Simulation summary

We ran r²SCAN on AgSO$_{4}$ [I$\bar{4}$, tetragonal] and found that its minimum sulfur–oxygen bond distance d$_{min}$ is 1.48 angstrom and its minimum silver–oxygen bond distance d$_{min}$ is 2.17 angstrom.
We ran r2SCAN+U+rVV10 on the rubidium copper mercury chloride Rb$_{3}$CuHg$_{2}$Cl$_{9}$ [C2/m, monoclinic] and found that its minimum copper–chlorine bond distance d$_{min}$ is 2.31 angstrom, its minimum mercury–chlorine bond distance d$_{min}$ is 2.47 angstrom and its minimum rubidium–chlorine bond distance d$_{min}$ is 3.25 angstrom.
We ran r²SCAN on the iridium telluride Ir$_{2}$Te$_{3}$ [R$\bar{3}$c, rhombohedral] and found that its minimum iridium–tellurium bond distance d$_{min}$ is 2.64 angstrom.
When the Hf-Nb-Al compound Hf$_{2}$NbAl [P4/mmm, tetragonal] is calculated with r²SCAN, the minimum hafnium–niobium bond distance d$_{min}$ is 2.92 angstrom and the minimum hafnium–aluminum bond distance d$_{min}$ is 2.95 angstrom.
We ran r²SCAN on the calcium iridium silicide CaIr$_{4}$Si$_{3}$ [P4/mmm, tetragonal] and found that its minimum iridium–silicon bond distance d$_{min}$ is 2.35 angstrom and its minimum calcium–silicon bond distance d$_{min}$ is 3.12 angstrom.
We ran r²SCAN on the copper manganese telluride Cu$_{2}$MnTe$_{2}$ [F$\bar{4}$3m, cubic] and found that its minimum copper–tellurium bond distance d$_{min}$ is 2.56 angstrom and its minimum copper–manganese bond distance d$_{min}$ is 2.62 angstrom.
We ran r2SCAN+rVV10 on the tantalum niobium tungsten telluride TaNb$_{2}$WTe$_{8}$ [Imm2, orthorhombic] and found that its minimum tungsten–tellurium bond distance d$_{min}$ is 2.72 angstrom, its minimum tantalum–tellurium bond distance d$_{min}$ is 2.78 angstrom and its minimum niobium–tellurium bond distance d$_{min}$ is 2.79 angstrom.
We ran r²SCAN on the Ba-Au-Ga compound Ba$_{4}$AuGa [C2/c, monoclinic] and found that its minimum barium–gold bond distance d$_{min}$ is 3.29 angstrom and its minimum barium–gallium bond distance d$_{min}$ is 3.50 angstrom.
We ran r²SCAN on InNaSiF$_{6}$ [P312, trigonal] and found that its minimum silicon–fluorine bond distance d$_{min}$ is 1.70 angstrom, its minimum sodium–fluorine bond distance d$_{min}$ is 2.28 angstrom and its minimum indium–fluorine bond distance d$_{min}$ is 2.78 angstrom.
We ran r²SCAN on the potassium barium cerium oxide K$_{2}$BaCeO$_{4}$ [P2/m, monoclinic] and found that its minimum cerium–oxygen bond distance d$_{min}$ is 2.18 angstrom, its minimum barium–oxygen bond distance d$_{min}$ is 2.64 angstrom and its minimum potassium–oxygen bond distance d$_{min}$ is 2.74 angstrom.
We ran r²SCAN on the sodium palladium indium oxide Na$_{3}$PdIn$_{2}$O$_{6}$ [C2/m, monoclinic] and found that its minimum palladium–oxygen bond distance d$_{min}$ is 2.04 angstrom, its minimum indium–oxygen bond distance d$_{min}$ is 2.17 angstrom and its minimum sodium–oxygen bond distance d$_{min}$ is 2.37 angstrom.
We ran r²SCAN on Ti4Mo3Pt [Pmmm] and found that its minimum titanium–molybdenum bond distance d$_{min}$ is 2.68 angstrom and its minimum titanium–platinum bond distance d$_{min}$ is 2.72 angstrom.